{"compound": "slab of Si₀.₅Ge₀.₅(100)-(2×1) with each dimer atom capped by a single H and HF subsequently added at an areal density of 2.4 nm⁻²", "system": "recoil ejection of F from the surface, fluorine at the very top of the slab, attached through 1 F–Si bond, recoiling perpendicularly outward, 0 K, 1.22 nm² cell", "method": "r2SCAN", "remark": "Bader's method divides the host's own bonds unreliably", "average QTAIM charge of the Si atoms directly bonded to it before the impulse [e]": 2.46}